DFT results

Formula, Symmetry, System, Method, Remark, Result
triclinic nitrogen dioxide, P-1, at a pressure of 4 GPa, HSE06+D3, -, lowest optical phonon at the zone centre (negative if imaginary) 104.9 cm⁻¹
Sr2MgZn, R3m, -, DFT-PBEsol, -, bulk modulus 17 GPa
orthorhombic AlGa2InAs4, Pmm2, under biaxial strain of +0.8% in the (001) plane, DFT (r2SCAN), without LO-TO splitting, highest zone-center phonon frequency 367 cm⁻¹
tetragonal Sn2Hf, I4/mmm, -, DFT-PBEsol, -, "resistivity times mean free path, ρλ (in the basal plane) 9.689 10⁻¹⁶ Ω m²; resistivity times mean free path, ρλ (along c) 10.29 10⁻¹⁶ Ω m²"
Au3SnBiSb, Cmcm, -, HISS, doubtful: this method may have relaxed the cell to another structure than the given one, volume 24.1 Å³ per atom
trigonal ordered Sn1.5Si1.5Pb, P3m1, -, DFT (r2SCAN), without LO-TO splitting, highest zone-center phonon frequency 329 cm⁻¹
tetragonal AlV2Nb, I4/mmm, -, TM, -, formation energy -0.12 eV per atom
cubic Co3Si, Pm-3m, -, SevenNet-l3i5 (machine-learned potential), -, volume 10.6 Å³ per atom
orthorhombic AuLa, Cmcm, in the LaNi lattice, DFT-PBEsol, -, "density of states within about 0.2 eV of the Fermi level 0.815 states/eV per atom; mean Fermi velocity 3.942 10⁵ m/s; Drude plasma energy (mean over directions) 4.466 eV; resistivity times mean free path, ρλ (mean over directions) 12.55 10⁻¹⁶ Ω m²"
cubic Cd3BeS4, P-43m, under biaxial strain of -0.5% in the (001) plane, DFT (r2SCAN), -, static dielectric constant 9.0
triclinic NiLaO4, P-1, "+2% [001] uniaxial strain, lateral dimensions fixed", HISS, doubtful, computed band gap 3.14 eV
LiTlMoF6, P312, -, PBEsol+SOC, -, "density of states within about 0.2 eV of the Fermi level 0.759 states/eV per atom; largest spin moment on one atom 1.669 μB; largest orbital moment on one atom, in size 0.268 μB"
TiSi2C3, P3m1, -, DFT (r2SCAN), without LO-TO splitting, highest zone-center phonon frequency 893 cm⁻¹
monoclinic MoO2I2, C2/c, at a pressure of 6 GPa, PBEsol+DMFT, -, largest lasting moment of a d shell in the paramagnet 0.065 μB; largest instantaneous moment of a d shell 1.636 μB; mass enhancement of the quasiparticles 1.038
LiAg2Al3Te6, P31m, -, DFT-PBEsol, -, transverse speed of sound in a polycrystal 1.714 km/s; elastic Debye temperature 193.4 K
HgGa4P4Se, R3m, -0.75% biaxial strain in the (0001) plane, DFT-PBEsol, -, lowest optical phonon at the zone centre (negative if imaginary) 22.46 cm⁻¹
In2Al3P4Sb, R3m, -1% biaxial strain in the (11-20) plane, GFN1-xTB (tight binding), -, volume 23.4 Å³ per atom
La2Co2AlSi, P4mm, -, PET-OMat-S (machine-learned potential), -, volume 20.9 Å³ per atom
tetragonal Ca2Rb2PAs, P4mm, -, hybrid DFT (HSE06), -, computed smallest direct gap 2.305 eV
monoclinic HgCs2Br3Cl, Cm, -, DFT (r2SCAN), -, mean electron effective mass 0.39 electron masses
rhombohedral Ga5InBAs7, R3m, -, vdW-DF2, doubtful: it includes the strain energy of another functional's geometry, formation energy -0.08 eV per atom
trigonal HfY2N3, P-3m1, -, DFT-PBEsol, -, "elastic constant C33 396.7 GPa; elastic constant C44 160.1 GPa; Drude plasma energy (mean over directions) 5.259 eV; Drude plasma energy (in the basal plane) 5.492 eV; Drude plasma energy (along c) 4.758 eV; resistivity times mean free path, ρλ (mean over directions) 15.74 10⁻¹⁶ Ω m²"
NaGeO6I, P312, -, hybrid DFT (HSE06), -, computed band gap 4.72 eV
rhombohedral W5Ti2, R-3m, -, PET-OMAD-S (machine-learned potential), -, formation energy -0.05 eV per atom